Computed values

When InNiPd4 (space group Cmmm) is calculated with DFT (PBEsol), the total magnetic moment per atom is 0.11 Bohr magnetons per atom.
When layered LiCrO2 (space group R-3m) (spins alternating (11-20) planes) is calculated with PBE0, the total magnetic moment per atom is 0.00 Bohr magnetons per atom.
When TiCo5Al4 (space group P4/mmm) (+2% uniaxial strain along [110]) is calculated with DFT (PBEsol), the total magnetic moment per atom is 0.05 Bohr magnetons per atom.
We ran DFT (PBEsol) on Eu2AgAuAs2 (space group P-6m2) and found that its total magnetic moment per atom is 2.33 Bohr magnetons per atom.